{"compound": "CuAl2SiTe6", "space_group": "P2/m", "system": "no spin", "method": "r2SCAN+rVV10", "enthalpy of formation [eV per atom]": -0.29}
{"compound": "Sc3FeC4", "space_group": "Immm", "method": "r2SCAN", "enthalpy of formation [eV per atom]": -0.50}
{"compound": "CuGe2Sb2", "space_group": "P-3m1", "method": "r2SCAN+rVV10", "enthalpy of formation [eV per atom]": 0.12}
{"compound": "Cu3SiO5", "space_group": "Pmn2_1", "method": "r2SCAN", "enthalpy of formation [eV per atom]": -1.35}
{"compound": "HfO(CO3)", "space_group": "P-62m", "method": "r2SCAN+rVV10", "enthalpy of formation [eV per atom]": -2.49}
{"compound": "HfSe", "space_group": "P-6m2", "method": "r2SCAN", "enthalpy of formation [eV per atom]": -1.33}
{"compound": "Li2Y2Ge2Mo9O24", "space_group": "R-3m", "method": "r2SCAN+rVV10", "enthalpy of formation [eV per atom]": -2.32}
{"compound": "Ti2SnO5", "space_group": "P2_1/c", "method": "r2SCAN+rVV10", "enthalpy of formation [eV per atom]": -2.84}
{"compound": "KNiAl2(PO4)3·2H2O", "space_group": "C2/c", "method": "r2SCAN+U", "enthalpy of formation [eV per atom]": -2.33}
{"compound": "PdAl2O4", "space_group": "P4_2/mcm", "method": "r2SCAN", "enthalpy of formation [eV per atom]": -2.37}
{"compound": "CaY2Po4", "space_group": "Cmcm", "method": "r2SCAN+rVV10", "enthalpy of formation [eV per atom]": -1.38}
{"compound": "Mg4GeSiO8", "space_group": "F-43m", "method": "r2SCAN", "enthalpy of formation [eV per atom]": -2.79}
{"compound": "InZr3N5", "space_group": "P-1", "method": "r2SCAN", "enthalpy of formation [eV per atom]": -1.36}
{"compound": "BiTiO3", "space_group": "P-1", "method": "r2SCAN+U+rVV10", "enthalpy of formation [eV per atom]": -2.42}
{"compound": "PdGa2S4", "space_group": "Pnnm", "system": "no spin", "method": "r2SCAN+rVV10", "enthalpy of formation [eV per atom]": -0.69}
{"compound": "Ni3InP5", "space_group": "Pmn21", "method": "r2SCAN+rVV10", "enthalpy of formation [eV per atom]": -0.41}
{"compound": "Si2Se3", "space_group": "P63/mmc", "method": "r2SCAN+rVV10", "enthalpy of formation [eV per atom]": -0.22}
{"compound": "CaMg3Nb5", "space_group": "Cm", "method": "r2SCAN", "enthalpy of formation [eV per atom]": 0.01}
{"compound": "Ba5Re3O11", "space_group": "Immm", "method": "HSE06", "enthalpy of formation [eV per atom]": -2.23}
{"compound": "Ti2N2S", "space_group": "P-3m1", "method": "r2SCAN", "enthalpy of formation [eV per atom]": -1.59}
{"compound": "TlSb", "space_group": "F-43m", "method": "r2SCAN+rVV10", "enthalpy of formation [eV per atom]": 0.13}
{"compound": "MgSe", "space_group": "P4/nmm", "method": "r2SCAN", "enthalpy of formation [eV per atom]": -1.32, "measured": "MgSe (phase not stated): formation enthalpy -65.2 kcal/mol (298 K)"}
{"compound": "TiO2", "space_group": "C2", "method": "r2SCAN", "enthalpy of formation [eV per atom]": -3.23, "measured": "TiO2 (phase not stated): formation enthalpy -944.7 kJ/mol, or -3.264 eV/atom (298 K)"}
{"compound": "HfTiSbSe6", "space_group": "C2/m", "method": "r2SCAN+rVV10", "enthalpy of formation [eV per atom]": -1.00}
{"compound": "Cr2SnO5", "space_group": "C2/c", "method": "r2SCAN+U+rVV10", "enthalpy of formation [eV per atom]": -2.20}
{"compound": "Cu5GaO4", "space_group": "P2_1/c", "method": "r2SCAN", "enthalpy of formation [eV per atom]": -0.84}
{"compound": "CsTaSeS2", "space_group": "Cmc2_1", "method": "r2SCAN+rVV10", "enthalpy of formation [eV per atom]": -1.31}
{"compound": "Ti5Sn2Si", "space_group": "I4/mcm", "method": "r2SCAN", "enthalpy of formation [eV per atom]": -0.56}
{"compound": "ScC3Bi4", "space_group": "P3m1", "method": "r2SCAN+rVV10", "enthalpy of formation [eV per atom]": -0.11}
{"compound": "Ca3LaZrNb3O12", "space_group": "Pc", "method": "r2SCAN", "enthalpy of formation [eV per atom]": -3.18}
{"compound": "Ba2ZrMoO6", "space_group": "P4/mmm", "method": "r2SCAN+U", "enthalpy of formation [eV per atom]": -3.15}
{"compound": "Fe2CuAuP2", "space_group": "Cm", "method": "r2SCAN+rVV10", "enthalpy of formation [eV per atom]": -0.20}